Simulation summary

[HSE06-D3(BJ)//r²SCAN+rVV10] methyl-terminated amorphous SiO2 with residual OH (2.8 Si-CH3 and 1.4 OH per nm²), a model of SiOCH, reaction O-H* + Ru(PhEt)(Et-chd) → O-Ru(Et-chd)(PhEt·H)* (Ru(PhEt)(Et-chd) = (1-ethyl-1,4-cyclohexadiene)(ethylbenzene)ruthenium), simulation cell cross-section 1.45 nm² (remark: not checked against measurements; one patch of a glass that a learned potential made; the slab may have a lower form): reaction energy from the separated reactants to the adsorbed products = -0.34 eV
[optB88-vdW//rev-vdW-DF2] MoH2* dissociation to MoH* + H* at the (110) surface of molybdenum (remark: this method puts whole depositions too far uphill): ΔE_rxn (species adsorbed separately) = 0.05 eV
[rev-vdW-DF2] reaction Ru(PhEt)* → Ru(cyclo[C(CHCH3)CHCHCHCHCH])* + H* on Ru(0001), PhEt: ethylbenzene (remark: this method puts whole depositions too far uphill): ΔE_rxn (species adsorbed separately) = -0.55 eV
[RPBE//rev-vdW-DF2] *Ir(C2H5)Cl2 + *H → *IrCl2 + *C2H6 on Ir(111) (remark: this method puts whole depositions too far uphill; a bond is so stretched that an adsorbate may be little more than its pieces): ΔE_rxn (species adsorbed separately) = -0.37 eV
[r²SCAN+rVV10] Si(100)-(2×1) with one OH and one H per dimer, all OH on the same side of the dimer row, reaction O-H* + O-SiH2Cl* → (O)2SiH2* + HCl (later ligand exchange; following O-H* + SiH2Cl2 → O-SiH2Cl* + HCl; the grafted Si is bonded to one O of the surface), periodic surface cell, 1.18 nm² (remark: not checked against measurements): energy change of reaction, final state = separated products = 0.54 eV, energy of reaction to the adsorbed products (desorption not included) = 0.27 eV, desorption energy E_des (gaseous product) = 0.28 eV
[optB88-vdW//rev-vdW-DF2] AlF3* dissociation to AlF2* + F* at the (111) surface of rhodium (remark: this method puts whole depositions too far uphill): ΔE_rxn (species adsorbed separately) = 1.11 eV